PBE0 gives LiZrPdGa intermetallic (F-43m, #216) (constrained to the LiZrPdAl lattice) a theoretical electronic band gap of 1.69 eV. r²SCAN+D3(BJ) gives hafnium tantalum selenide (HfTaSe4) (C2/m, #12) a V/N of 23.5 Å³/atom. B3LYP gives Y2CN2O2 (P-3m1, #164) (constrained to the Lu2CN2O2 lattice) a theoretical smallest valence-to-conduction band gap at the same k-point of 5.726 eV. PBEsol gives In6PAs2Sb3 (P3m1, #156) a C44 of 20.37 GPa, a VRH Poisson's ratio of 0.301, a Vickers hardness (empirical model) of 3.400 GPa, a vL (polycrystal) of 3.778 km s⁻¹, a transverse acoustic velocity vT in polycrystalline form of 2.016 km s⁻¹ and a Debye temperature derived from elastic moduli of 213.8 K. PBEsol gives tantalum germanide (Ta5Ge) (Cmmm, #65) (constrained to the Ta5Sn lattice) (remark: without LO-TO splitting) an ω_max(Γ) of 178 cm^-1. PBEsol gives Cu2SnSiO6 (Pmm2, #25) (remark: not the ground state; doubtful: it relaxed to a cell whose proportions differ from the given one's by over 8%) a max. atomic spin moment ms of 0.608 μB. r²SCAN gives zinc yttrium selenide (ZnY4Se7) (Cm, #8) a directional harmonic mean hole mass ⟨1/mh*⟩⁻¹ of 0.515 m₀. PBEsol gives CaInAlCl6 (P312) an arithmetic mean of the Voigt and Reuss shear moduli of 6.81 GPa, a Young's modulus E in the Hill approximation of 18.33 GPa, a C11 of 38.43 GPa, a C12 of 23.84 GPa, a C13 of 13.81 GPa and a C33 of 18.39 GPa.